At the r²SCAN+U level, SrCu3O4 (Pm-3n) shows an energy gain of the lowest magnetic state found (collinear or noncollinear) over the trial's own order of 0.0 meV per magnetic atom, a noncollinear stabilization energy with the crystal structure held fixed of 1.3 meV per magnetic atom, an energy lowering from the most stable collinear to a non-collinear spin structure of 0.0 meV per magnetic atom, an E(lowest coplanar or collinear) − E(noncoplanar) of 0.0 meV per magnetic atom, an energy gain of the most stable spin configuration, collinear or otherwise, over ferromagnetic alignment of 69 meV per magnetic atom and a μ₀M (noncollinearity allowed) of 0.00 T.
At the r2SCAN meta-GGA level, Nb2V4O9 (P1) shows an energy gain of the lowest magnetic state found (collinear or noncollinear) over the trial's own order of 11.5 meV per magnetic atom, a noncollinear stabilization energy with the crystal structure held fixed of 6.1 meV per magnetic atom, an energy lowering from the most stable collinear to a non-collinear spin structure of 11.5 meV per magnetic atom and an energy gain of the most stable spin configuration, collinear or otherwise, over ferromagnetic alignment of 236 meV per magnetic atom.
At the r²SCAN+U level, Fe3In2GaO9 (P63/mcm) shows an energy gain of the lowest magnetic state found (collinear or noncollinear) over the trial's own order of 16.1 meV per magnetic atom, a noncollinear stabilization energy with the crystal structure held fixed of 19.5 meV per magnetic atom, an angle between the nearest non-collinear spins of 120 deg, an energy lowering from the most stable collinear to a non-collinear spin structure of 16.0 meV per magnetic atom, an E(lowest coplanar or collinear) − E(noncoplanar) of 0.0 meV per magnetic atom and an energy gain of the most stable spin configuration, collinear or otherwise, over ferromagnetic alignment of 234 meV per magnetic atom.
According to r²SCAN+U+rVV10, FeO(OH) (R3m) has an energy gain of the lowest magnetic state found (collinear or noncollinear) over the trial's own order of 1.5 meV per magnetic atom, a noncollinear stabilization energy with the crystal structure held fixed of 3.3 meV per magnetic atom, an angle between the nearest non-collinear spins of 120 deg, an energy lowering from the most stable collinear to a non-collinear spin structure of 1.5 meV per magnetic atom, an E(lowest coplanar or collinear) − E(noncoplanar) of 0.0 meV per magnetic atom and an energy gain of the most stable spin configuration, collinear or otherwise, over ferromagnetic alignment of 38 meV per magnetic atom.
According to r²SCAN+rVV10, MnAlSiPS3 (P3m1) has an energy gain of the lowest magnetic state found (collinear or noncollinear) over the trial's own order of 0.0 meV per magnetic atom, a noncollinear stabilization energy with the crystal structure held fixed of 1.0 meV per magnetic atom, an energy lowering from the most stable collinear to a non-collinear spin structure of 0.0 meV per magnetic atom, an E(lowest coplanar or collinear) − E(noncoplanar) of 0.0 meV per magnetic atom, an energy gain of the most stable spin configuration, collinear or otherwise, over ferromagnetic alignment of 19 meV per magnetic atom and a μ₀M (noncollinearity allowed) of 0.00 T.
At the r²SCAN+U level, CuFeSc2O5 (Pna2_1) shows an energy gain of the lowest magnetic state found (collinear or noncollinear) over the trial's own order of 0.0 meV per magnetic atom, a noncollinear stabilization energy with the crystal structure held fixed of 0.0 meV per magnetic atom, an energy lowering from the most stable collinear to a non-collinear spin structure of 0.0 meV per magnetic atom, an E(lowest coplanar or collinear) − E(noncoplanar) of 0.0 meV per magnetic atom, an energy gain of the most stable spin configuration, collinear or otherwise, over ferromagnetic alignment of 3 meV per magnetic atom and a μ₀M (noncollinearity allowed) of 0.00 T.
According to r²SCAN+U, ZnWO3 (C2/m) has an energy gain of the lowest magnetic state found (collinear or noncollinear) over the trial's own order of 0.0 meV per magnetic atom, a noncollinear stabilization energy with the crystal structure held fixed of 0.0 meV per magnetic atom, an energy lowering from the most stable collinear to a non-collinear spin structure of 0.0 meV per magnetic atom, an E(lowest coplanar or collinear) − E(noncoplanar) of 0.0 meV per magnetic atom, an energy gain of the most stable spin configuration, collinear or otherwise, over ferromagnetic alignment of 128 meV per magnetic atom and a μ₀M (noncollinearity allowed) of 0.00 T.
At the r2SCAN meta-GGA level, Ca5Fe6O14 (Cm) shows an energy gain of the lowest magnetic state found (collinear or noncollinear) over the trial's own order of 11.6 meV per magnetic atom, a noncollinear stabilization energy with the crystal structure held fixed of 12.1 meV per magnetic atom, an angle between the nearest non-collinear spins of 127 deg, an energy lowering from the most stable collinear to a non-collinear spin structure of 10.3 meV per magnetic atom, an E(lowest coplanar or collinear) − E(noncoplanar) of 0.0 meV per magnetic atom and an energy gain of the most stable spin configuration, collinear or otherwise, over ferromagnetic alignment of 240 meV per magnetic atom.
According to r2SCAN meta-GGA, Sr2ScRuO6 (P2_1/c) has an energy gain of the lowest magnetic state found (collinear or noncollinear) over the trial's own order of 2.2 meV per magnetic atom, a noncollinear stabilization energy with the crystal structure held fixed of 0.0 meV per magnetic atom, an energy lowering from the most stable collinear to a non-collinear spin structure of 0.0 meV per magnetic atom, an E(lowest coplanar or collinear) − E(noncoplanar) of 0.0 meV per magnetic atom, an energy gain of the most stable spin configuration, collinear or otherwise, over ferromagnetic alignment of 63 meV per magnetic atom and a μ₀M (noncollinearity allowed) of 0.00 T.
According to r²SCAN+U, IrWO6 (R-3) has an energy gain of the lowest magnetic state found (collinear or noncollinear) over the trial's own order of 0.0 meV per magnetic atom, a noncollinear stabilization energy with the crystal structure held fixed of 0.0 meV per magnetic atom, an energy lowering from the most stable collinear to a non-collinear spin structure of 0.0 meV per magnetic atom, an E(lowest coplanar or collinear) − E(noncoplanar) of 0.0 meV per magnetic atom, an energy gain of the most stable spin configuration, collinear or otherwise, over ferromagnetic alignment of 82 meV per magnetic atom and a μ₀M (noncollinearity allowed) of 0.00 T.
According to r²SCAN+U, FeRhO3 (P63/mmc) has an energy gain of the lowest magnetic state found (collinear or noncollinear) over the trial's own order of 17.9 meV per magnetic atom, a noncollinear stabilization energy with the crystal structure held fixed of 22.4 meV per magnetic atom, an angle between the nearest non-collinear spins of 120 deg, an energy lowering from the most stable collinear to a non-collinear spin structure of 17.9 meV per magnetic atom, an E(lowest coplanar or collinear) − E(noncoplanar) of 0.0 meV per magnetic atom and an energy gain of the most stable spin configuration, collinear or otherwise, over ferromagnetic alignment of 282 meV per magnetic atom.
At the r²SCAN+U level, Fe4GeO8 (R3m) shows an energy gain of the lowest magnetic state found (collinear or noncollinear) over the trial's own order of 17.9 meV per magnetic atom, a noncollinear stabilization energy with the crystal structure held fixed of 22.0 meV per magnetic atom, an angle between the nearest non-collinear spins of 121 deg, an energy lowering from the most stable collinear to a non-collinear spin structure of 17.9 meV per magnetic atom, an E(lowest coplanar or collinear) − E(noncoplanar) of 0.0 meV per magnetic atom and an energy gain of the most stable spin configuration, collinear or otherwise, over ferromagnetic alignment of 209 meV per magnetic atom.
According to r2SCAN meta-GGA, K4Ag3SnF14 (R-3m) has an energy gain of the lowest magnetic state found (collinear or noncollinear) over the trial's own order of 0.0 meV per magnetic atom, a noncollinear stabilization energy with the crystal structure held fixed of 6.7 meV per magnetic atom, an energy lowering from the most stable collinear to a non-collinear spin structure of 0.0 meV per magnetic atom, an E(lowest coplanar or collinear) − E(noncoplanar) of 0.0 meV per magnetic atom, an energy gain of the most stable spin configuration, collinear or otherwise, over ferromagnetic alignment of 57 meV per magnetic atom and a μ₀M (noncollinearity allowed) of 0.00 T.
According to r²SCAN+U, Mn2Sc2SiF6 (Fd-3m) has an energy gain of the lowest magnetic state found (collinear or noncollinear) over the trial's own order of 0.0 meV per magnetic atom, a noncollinear stabilization energy with the crystal structure held fixed of 0.0 meV per magnetic atom, an energy lowering from the most stable collinear to a non-collinear spin structure of 0.0 meV per magnetic atom, an E(lowest coplanar or collinear) − E(noncoplanar) of 0.0 meV per magnetic atom, an energy gain of the most stable spin configuration, collinear or otherwise, over ferromagnetic alignment of 0.0 meV per magnetic atom and a μ₀M (noncollinearity allowed) of 0.66 T.
At the r²SCAN+U level, Mo4TcO14 (R-3m) shows an energy gain of the lowest magnetic state found (collinear or noncollinear) over the trial's own order of 10.8 meV per magnetic atom, a noncollinear stabilization energy with the crystal structure held fixed of 0.0 meV per magnetic atom, an angle between the nearest non-collinear spins of 120 deg, an energy lowering from the most stable collinear to a non-collinear spin structure of 10.8 meV per magnetic atom, an E(lowest coplanar or collinear) − E(noncoplanar) of 0.0 meV per magnetic atom and an energy gain of the most stable spin configuration, collinear or otherwise, over ferromagnetic alignment of 141 meV per magnetic atom.
At the r²SCAN+U level, CuFeO2 (copper(I) ferrite) (I2_13) shows an energy gain of the lowest magnetic state found (collinear or noncollinear) over the trial's own order of 20.1 meV per magnetic atom, a noncollinear stabilization energy with the crystal structure held fixed of 20.9 meV per magnetic atom, an angle between the nearest non-collinear spins of 120 deg, an energy lowering from the most stable collinear to a non-collinear spin structure of 17.6 meV per magnetic atom, an E(lowest coplanar or collinear) − E(noncoplanar) of 0.0 meV per magnetic atom and an energy gain of the most stable spin configuration, collinear or otherwise, over ferromagnetic alignment of 189 meV per magnetic atom.